Crystal, Symmetry, Theory, Result
Sr₄Se₃S, R-3m, "at 0 K, the Pockels tensor", maximum r_ij^S 0.00 pm/V; max. n³r^S/ε (ε parallel to the field) 0.00 pm/V; maximum clamped electro-optic figure of merit n³r 0.0 pm/V
Nb₂SeS₃, P-3m1, r2SCAN meta-GGA, width of the hyperbolic energy window 0.19 eV; C* (CIE L*C*h) 19; lightness L* 63; CIELAB a* 5; b* value 18; minimum ħω_p over polarizations 1.23 eV
Rb₂BeSiO₄, F-43m, HSE06 hybrid DFT, calculated energy gap 6.5 eV
zirconium trihydride, Pm-3n, r2SCAN meta-GGA, ρ 5.48 g/cc; energy above the lowest-energy combination of other phases 72 meV per atom; E_coh 3.58 eV atom⁻¹; electronic density of states at the Fermi level N(E_F) 0.21 per eV per atom